DFT results

At the LAK on r²SCAN geometries level, an O atom (bonded to 1 In and 2 Ga; 3.13 Å from the defect) at an O vacancy (charge 0; the missing O was bonded to 3 In and 1 Zn; nearest metals In at 1.3 Å, In at 2.1 Å, Zn at 2.2 Å, In at 2.9 Å and Ga at 3.0 Å) in amorphous InGaZnO4 (remark: such values missed their lab check; a learned potential made the glass) shows a ¹⁷O NMR quadrupolar coupling parameter C_Q of 5.26 MHz.